Simulation summary

Formula & Space group & Theory & Remark & Magnetic moment [μB/atom] & experimental value \\
\hline
WSc$_{3}$O$_{6}$ & Ibca & r2SCAN+U & - & 0.00 & - \\
MoCaSrO$_{5}$ & P2$_{1}$/c & r2SCAN & - & 0.00 & - \\
La3ZrN4 & I41/acd & r2SCAN & - & 0.00 & - \\
CoMg$_{2}$O$_{4}$ & Imma & r2SCAN+U & - & 0.00 & - \\
PtNi & Pm$\bar{3}$m & PBEsol & - & 0.00 & PtNi (disordered, Fm-3m): saturation moment per atom = 0.25 μB (disordered, vibrating sample magnetometer) \\
Fe$_{12}$Bi$_{14}$O$_{39}$ & C2 & r2SCAN+rVV10 & - & 0.00 & - \\
FeCsO$_{2}$ & P4$_{2}$/mnm & r2SCAN+U & - & 0.00 & - \\
NiFeNbAs & Pmm2 & r2SCAN+rVV10 & the magnetic order is undecided & 0.79 & - \\